Calculated properties

first-order saddle point of the gas-phase silylation reaction Mo(N(CH3)2)4 + Si2H6 -> Mo(N(CH3)2)3(SiH3) + SiH3N(CH3)2, on the triplet surface
functional: ωB97X-V
length of the breaking Mo–N bond: 2.14 Å
breaking-bond Mo-N MBO: 0.46
silicon–silicon separation in the breaking bond: 2.56 Å
Mayer bond-order index for the dissociating Si-Si bond: 0.70
length of the forming Mo–Si bond: 2.96 Å
Mayer bond order (MBO) of the Mo–Si bond being formed: 0.37

transition state of the gas-phase protolysis Mo((CH3)3CN)2(N(CH3)2)2 + CH3CH(CH3)OH → Mo(CH3CH(CH3)O)((CH3)3CN)2(N(CH3)2) + HN(CH3)2, on the singlet potential energy surface
functional: ωB97X-D3(BJ)
length of the breaking Mo–N bond: 2.17 Å
breaking-bond Mo-N MBO: 0.57
length of the breaking H–O bond: 1.10 Å
breaking-bond H-O MBO: 0.65
length of the forming Mo–O bond: 2.30 Å
Mayer bond order (MBO) of the Mo–O bond being formed: 0.41